Calculated properties

Task: estimate the r2SCAN+rVV10 result for Cd(C4H3O2N2)Cl·H2O in P2_1/c, No. 14.
Answer: hole self-trapping energy 0.47 eV and depth of the self-trapped hole's level 1.13 eV

Task: estimate the DFT (r2SCAN) result for AgIn2SbTe2 in I-4m2 (remark: no self-trapped carrier was found).
Answer: hole self-trapping energy 0.00 eV

Q: What does DFT (r2SCAN) give for RbCuHfS3 in Cmcm (remark: no self-trapped carrier was found)?
A: The hole self-trapping energy is 0.00 eV.

Q: What does r2SCAN+rVV10 give for C4S6 in P2_1/c, No. 14 (remark: no self-trapped carrier was found)?
A: The hole self-trapping energy is 0.00 eV.

Task: estimate the r2SCAN+rVV10 result for BaCuScTe3 in Cmcm, No. 63 (remark: no self-trapped carrier was found).
Answer: hole self-trapping energy 0.00 eV

Q: What does DFT (r2SCAN) give for BaY2F8 in C2/m?
A: The hole self-trapping energy is 1.979 eV and the depth of the self-trapped hole's level is 4.62 eV.

Q: What does DFT (r2SCAN) give for BaZn2O3 in Cmc2_1, No. 36?
A: The hole self-trapping energy is 0.06 eV, the depth of the self-trapped hole's level is 0.86 eV and the depth of the level of a hole self-trapped on O is 0.00 eV.

Q: What does DFT (r2SCAN) give for Ga4GeSb2Se in I-4, No. 82 (remark: no self-trapped carrier was found)?
A: The hole self-trapping energy is 0.00 eV.

Q: What does DFT (r2SCAN) give for YSc3O6 in Ia-3?
A: The hole self-trapping energy is 0.50 eV, the depth of the self-trapped hole's level is 1.61 eV and the depth of the level of a hole self-trapped on O is 1.61 eV.

Q: What does DFT (r2SCAN) give for MgCdZn2Te4 in I-42m (remark: no self-trapped carrier was found)?
A: The hole self-trapping energy is 0.00 eV.

Task: estimate the r2SCAN+rVV10 result for B8O in Cm, No. 8 (remark: no self-trapped carrier was found).
Answer: hole self-trapping energy 0.00 eV

Q: What does DFT (r2SCAN) give for Sr2Cu2HfS5 in C2/m, No. 12 (remark: no self-trapped carrier was found)?
A: The hole self-trapping energy is 0.00 eV.

Q: What does r2SCAN+rVV10 give for ordered Mg0.25Cd0.75Te in Amm2, No. 38 (remark: no self-trapped carrier was found)?
A: The hole self-trapping energy is 0.00 eV.

Task: estimate the DFT (r2SCAN) result for AgCuHgGeS4 in I-4, No. 82 (remark: no self-trapped carrier was found).
Answer: hole self-trapping energy 0.00 eV

Task: estimate the DFT (r2SCAN) result for HfO2 in Pbcn.
Answer: hole self-trapping energy 0.71 eV, depth of the self-trapped hole's level 1.93 eV and depth of the level of a hole self-trapped on O 1.93 eV

Q: What does DFT (r2SCAN) give for BaGeTeO6 in P312, No. 149?
A: The hole self-trapping energy is 0.957 eV and the depth of the self-trapped hole's level is 2.68 eV.

Task: estimate the DFT (r2SCAN) result for Zn3BeO4 in I-42m (remark: no self-trapped carrier was found).
Answer: hole self-trapping energy 0.00 eV

Task: estimate the DFT (r2SCAN) result for LiSrGaN2 in P2_1/c, No. 14.
Answer: hole self-trapping energy 0.029 eV and depth of the self-trapped hole's level 0.44 eV

Q: What does r2SCAN+rVV10 give for MgCd2Te3 in Cc, No. 9 (remark: no self-trapped carrier was found)?
A: The hole self-trapping energy is 0.00 eV.

Task: estimate the DFT (r2SCAN) result for TlBC4N4 in I4_1/a, No. 88.
Answer: hole self-trapping energy 1.28 eV and depth of the self-trapped hole's level 2.82 eV

Task: estimate the DFT (r2SCAN) result for CaGeO3 in C2/c, No. 15.
Answer: hole self-trapping energy 0.899 eV and depth of the self-trapped hole's level 2.26 eV

Q: What does DFT (r2SCAN) give for Zn2InPN4 in Pc, No. 7 (remark: no self-trapped carrier was found)?
A: The hole self-trapping energy is 0.00 eV.

Task: estimate the r2SCAN+rVV10 result for Sn2O3 in R-3, No. 148 (remark: no self-trapped carrier was found).
Answer: hole self-trapping energy 0.00 eV

Q: What does r2SCAN+rVV10 give for NaSmTe2 in R-3m, No. 166 (remark: no self-trapped carrier was found)?
A: The hole self-trapping energy is 0.00 eV.

Task: estimate the DFT (r2SCAN) result for MgSnO3 in R3c, No. 161.
Answer: hole self-trapping energy 0.67 eV, depth of the self-trapped hole's level 1.85 eV and depth of the level of a hole self-trapped on O 1.85 eV

Task: estimate the r2SCAN+rVV10 result for Be2GeSiN4 in I-4 (remark: no self-trapped carrier was found).
Answer: hole self-trapping energy 0.00 eV

Q: What does DFT (r2SCAN) give for chalcopyrite MgGeP2 (remark: no self-trapped carrier was found)?
A: The hole self-trapping energy is 0.00 eV.

Q: What does r2SCAN+rVV10 give for MgHg2Te3 in Cc, No. 9 (remark: no self-trapped carrier was found)?
A: The hole self-trapping energy is 0.00 eV.

Q: What does DFT (r2SCAN) give for MgP2 in P43212 (remark: no self-trapped carrier was found)?
A: The hole self-trapping energy is 0.00 eV.

Q: What does DFT (r2SCAN) give for perovskite LuGaO3 in Pnma, No. 62?
A: The hole self-trapping energy is 0.65 eV and the depth of the self-trapped hole's level is 1.84 eV.

Task: estimate the DFT (r2SCAN) result for CuBe2GaS4 in I-4, No. 82 (remark: no self-trapped carrier was found).
Answer: hole self-trapping energy 0.00 eV

Task: estimate the DFT (r2SCAN) result for Sr2Sb2O5 in P2_1/m, No. 11 (remark: no self-trapped carrier was found).
Answer: hole self-trapping energy 0.00 eV